Computed values

Task: estimate the r2SCAN+rVV10 result for a (10-17) slab of rhombohedral InGeTe2 in R-3m.
Answer: E_vac − E_F 4.5 eV

Experimentally, Zr (P63/mmc) has a work function of 4.13 eV (thermionic emission).
Task: estimate the r²SCAN result for a (11-22) slab of α-Zr in P63/mmc.
Answer: E_vac − E_F 3.5 eV